DFT results

With MACE-MPA-0 (machine-learned potential), we obtain for FeRu₆Zn (P4/mmm) a G_Hill of 99.13 GPa, a Hill-averaged Young's modulus of 262.2 GPa, a single-crystal elastic constant C11 of 339.9 GPa, a single-crystal elastic constant C12 of 198.9 GPa, a single-crystal elastic constant C13 of 202.6 GPa and a single-crystal elastic constant C33 of 325.5 GPa.